Computed values

free-standing HfO2 slab (parent phase: tetragonal P42/nmc, orientation: (112), cation layers: 8), indexed on a 3.6 × 3.6 × 5.2 Å cell, with 3 HCl taken up on each face per 36 Å² cell by one-shot HSE06 on r2SCAN+rVV10 orbitals and geometries (remark: not checked against measurements) → energy of the crystal that it was cut from relative to the bulk monoclinic (P21/c) phase 155.5 meV per cation
unsupported (100) nanosheet comprising 6 cationic layers of orthorhombic Pbcn-ZrO2, indexed on a 5.0 × 5.6 × 5.2 Å cell, with 1 H2O taken up on each face per 29 Å² cell by r2SCAN+rVV10 (remark: not checked against measurements) → energy of the crystal that it was cut from relative to the bulk monoclinic (P21/c) phase 142.5 meV per cation
isolated slab with 6 metal-atom layers built from bulk ferroelectric Pca21 Hf0.5Zr0.5O2 in the (100) orientation, polar axis c, Hf and Zr in alternate planes, in-plane lattice relaxed, with areas as cut, bare, faces named by its polarization as cut by r2SCAN+rVV10 (remark: not checked against measurements) → energy of the crystal that it was cut from relative to the bulk monoclinic (P21/c) phase 38.7 meV per cation